Simulation summary

With r²SCAN, we obtain for CdHf(PO4)2 (C2/m) a formation energy of -2.65 eV atom⁻¹.
With r²SCAN+U, we obtain for CaNi2O(PO4)2 (Pnma) a minimum P–O interatomic distance of 1.52 Å, a minimum Ni–O interatomic distance of 1.84 Å and a minimum Ca–O interatomic distance of 2.26 Å.
With r²SCAN+rVV10, we obtain for NaLiAc2Te4 (P2/m) a formation energy of -1.61 eV atom⁻¹.
With r²SCAN, we obtain for orthorhombic Sr3AuZn (Pmmn) an ε_2^inter(0.5 eV) of 78, an ε_2^inter(0.75 eV) of 44, an ε_2^inter(1 eV) of 32, an ε_2^inter(1.25 eV) of 17, an ε_2^inter(1.5 eV) of 11 and an ε_2^inter(2 eV) of 5.2.